{"formula": "Ni2BrCl3", "sg": "P1", "xc": "Hartree-Fock", "remark": "doubtful: it includes the strain energy of another functional's geometry", "enthalpy of mixing ΔH_mix from the P21/c end members NiCl2 and NiBr2 [meV atom⁻¹]": 2.808}